rSCAN run on AgCuAl2 (P-6m2) finished: mean atomic volume = 14.9 Å3/atom